Calculated properties

compound	case	theory	remark	root-mean-square matrix element for hole scattering by dopants, multiplied by the cell volume, at wavevector transfer 0.81 Å⁻¹ and 0.29 eV from the band edge [eV Å³]
F-43m GaP with [Cd_Ga] = 1.5×10²¹ cm⁻³ (6.25% of Ga sites)	regularly spaced neutral dopants, constrained to the pristine r2SCAN cell, no SO coupling	LAK on r²SCAN geometries	not checked against measurements	100